First-principles data

cubic calcium fluoride, Ru_i defect / r²SCAN / distance from the Ru atom to its nearest neighbour, F (charge +4): 2.04 Å / distance from the Ru atom to its nearest neighbour, F (charge +3): 2.05 Å / distance from the Ru atom to its nearest neighbour, F (charge +2): 2.11 Å / distance from the Ru atom to its nearest neighbour, F (charge +1): 2.36 Å / distance from the Ru atom to its nearest neighbour, F (charge 0): 2.40 Å / distance from the Ru atom to its nearest neighbour, F (charge -2): 2.15 Å